Calculated properties

Boltzmann equation in r2SCAN+U gives YCrGeO5 (Pbam) (remark: without scattering by spins) a lattice thermal conductivity anisotropy κ_max/κ_min at 600 K (r2SCAN+U, BTE) of 1.46, a r2SCAN+U BTE phonon thermal conductivity κph in the direction of poorest heat conduction at 600 K of 3.29 W/mK and an average lattice thermal conductivity at 600 K (r2SCAN+U) of 4.10 W/mK.